Calculated properties

1. FeB-type NiY (space group Pnma), element: Ni, hole: whole: r²SCAN, with a whole hole first inflection point of the Ni K-edge with a full core hole 8340.5 eV, Ni K-edge first-peak energy with a full core hole 8341.5 eV, Ni K-edge XANES first-peak cross section (full core hole) 0.021 Mb, Ni K-edge XANES main peak position with a full core hole 8354.5 eV
2. tetragonal BiNi2Y5 (space group I4/mcm), element: Ni, hole: whole: r²SCAN, with a whole hole first inflection point of the Ni K-edge with a full core hole 8340.3 eV, Ni K-edge first-peak energy with a full core hole 8341.3 eV, Ni K-edge XANES first-peak cross section (full core hole) 0.015 Mb, Ni K-edge XANES main peak position with a full core hole 8354.0 eV